Computed values

| crystal | symmetry | theory | result |
|---|---|---|---|
| Hf4Pd7Ga6 | Im-3m | r2SCAN | modulus of the gallium nuclear quadrupole coupling e²Qq/h 8.12 MHz; highest NQR transition frequency for Ga 4.06 MHz |
| rhombohedral CaNiCuAl | R3m, rhombohedral | r2SCAN | modulus of the nickel nuclear quadrupole coupling e²Qq/h 15.4 MHz; highest NQR transition frequency for Ni 7.71 MHz; V_zz(Cu) 6.57 ×10²¹ V/m²; (V_xx − V_yy)/V_zz at the Cu site 0.00; modulus of the copper nuclear quadrupole coupling e²Qq/h 34.9 MHz; highest NQR transition frequency for Cu 17.5 MHz |
| tetragonal LiBaSF | P4/nmm, tetragonal | r2SCAN | modulus of the barium nuclear quadrupole coupling e²Qq/h 8.87 MHz; highest NQR transition frequency for Ba 4.44 MHz; V_zz(S) -0.27 ×10²¹ V/m²; (V_xx − V_yy)/V_zz at the S site 0.00; modulus of the sulfur nuclear quadrupole coupling e²Qq/h 0.448 MHz; highest NQR transition frequency for S 0.224 MHz |
| rhombohedral Sr3ZnPdO6 | R-3c, rhombohedral | r2SCAN | modulus of the zinc nuclear quadrupole coupling e²Qq/h 11.5 MHz; highest NQR transition frequency for Zn 3.44 MHz; V_zz(O) 10.4 ×10²¹ V/m²; (V_xx − V_yy)/V_zz at the O site 0.44; modulus of the oxygen nuclear quadrupole coupling e²Qq/h 6.42 MHz; highest NQR transition frequency for O 1.86 MHz |
| tetragonal V5CrGe2 | P-4m2, tetragonal | r2SCAN | modulus of the germanium nuclear quadrupole coupling e²Qq/h 5.52 MHz; highest NQR transition frequency for Ge 0.887 MHz |
| monoclinic RbBiMnSe3 | P2_1/m, monoclinic | r2SCAN+rVV10 | modulus of the bismuth nuclear quadrupole coupling e²Qq/h 101 MHz; highest NQR transition frequency for Bi 16.7 MHz; V_zz(Mn) -1.49 ×10²¹ V/m²; (V_xx − V_yy)/V_zz at the Mn site 0.56; modulus of the manganese nuclear quadrupole coupling e²Qq/h 11.9 MHz; highest NQR transition frequency for Mn 3.38 MHz |
| tetragonal HfNbFe2 | P4/mmm, tetragonal | r2SCAN | modulus of the niobium nuclear quadrupole coupling e²Qq/h 15.5 MHz; highest NQR transition frequency for Nb 2.51 MHz; V_zz(Fe) -0.58 ×10²¹ V/m²; (V_xx − V_yy)/V_zz at the Fe site 0.89 |
| Hf2FeCoPt2Al2 | P-4m2 | r2SCAN | modulus of the cobalt nuclear quadrupole coupling e²Qq/h 3.14 MHz; highest NQR transition frequency for Co 0.633 MHz; V_zz(Al) 0.21 ×10²¹ V/m²; (V_xx − V_yy)/V_zz at the Al site 0.83; modulus of the aluminum nuclear quadrupole coupling e²Qq/h 0.757 MHz; highest NQR transition frequency for Al 0.206 MHz |